crystal	space group	system	theory	remark	WF [eV]
(1 1 0) Fe<sub>5</sub>CoNi<sub>4</sub> surface	P4/mmm	thickness t = 3.5 Å	HSE12s	doubtful: the run may have ended in a false, metastable or unconverged electronic or spin state	4.00
(10-10) CaPd<sub>2</sub>NiGa<sub>4</sub> surface	R-3m	thickness t = 4.8 Å	GGA-PBEsol	-	4.13